Calculations on the reaction I* + H* → HI(g) (recombinative desorption) at two top atoms that surface each other across a trough (Si-I and Si-H) on otherwise H-covered Si(110) (1.25 nm² cell) with HSE06-D3(BJ)//r2SCAN+rVV10 (remark: r2SCAN+rVV10 missed its lab check on barriers; no saddle was found) yield an activation barrier of 3.32 eV.
Calculations on the reaction O-H* + SiH2(NEt2)2 → O-SiH2(NEt2)* + HNEt2 (first ligand exchange) on hydroxylated monoclinic HfO2(-111) with 2.3 terminal and 2.3 bridging OH/nm² (1.31 nm² cell) with RPBE//r2SCAN+rVV10 (remark: r2SCAN+rVV10 missed its lab check on barriers; a barrierless path may exist; a higher saddle may lie on the way; a lower path may exist; the reference surface relaxed to a lower form) yield an activation barrier relative to the adsorbed state of 0.55 eV, a transition-state energy relative to the separated reactants of 1.25 eV and an overall kinetic barrier for reaction and desorption (largest cumulative climb between any state and a later one) of 1.25 eV.
With HSE06-D3(BJ)//r2SCAN+rVV10, we obtain for the etch step (*O)2HfF2 + H2O(g) → (*O)HfF2(OH) + *OH (H2O breaking the Hf-O back bond; once the site has reacted with 1 HF; Hf in place of the reacting Si atom; the site also has a dative bond to *OH) on α-cristobalite SiO2(101) at a single-silanol coverage of 4.9 groups/nm² (1.63 nm² cell) (remark: r2SCAN+rVV10 missed its lab check on barriers) an activation barrier relative to the adsorbed reactants of 0.98 eV, a transition-state energy relative to the separated reactants of 0.08 eV and a reverse activation barrier measured from an intermediate state of 0.04 eV.
Calculations on the reaction Ru(EtCp)2 → C14H17Ru* + H* (by C-H scission, with the H going to the surface's O; Ru(EtCp)2 = bis(ethylcyclopentadienyl)ruthenium) on Ru(0001) surface covered by a quarter monolayer of oxygen on hcp sites in a (2×2) pattern (1.01 nm² cell) with r2SCAN+rVV10 (remark: this method missed its lab check on barriers; a higher saddle may lie on the way; crowded by its periodic images; the saddle covers only part of the step) yield an activation energy from the adsorbed state of 0.69 eV.